Simulation summary

FeB-type titanium monosilicide by r²SCAN -> K$_0$ 155 GPa
GdHfB$_4$ (P6/mmm) by r²SCAN -> K$_0$ 202 GPa
Sr$_4$Zr$_3$TiO$_{12}$ (P-1) by r2SCAN+rVV10 -> K$_0$ 169 GPa
TlAgO2 (R-3m) by r2SCAN+rVV10 -> K$_0$ 110 GPa
PaAs$_2$ (P4/nmm) by r²SCAN -> K$_0$ 115 GPa
orthorhombic vanadium(III) phosphate (Cmcm) by r2SCAN+U -> K$_0$ 119 GPa
Cu$_2$InAlSe$_2$S$_2$ (C2) by r²SCAN -> K$_0$ 73 GPa
Cr$_2$Ta$_2$O$_{11}$ (R-3m) by r²SCAN -> K$_0$ 40 GPa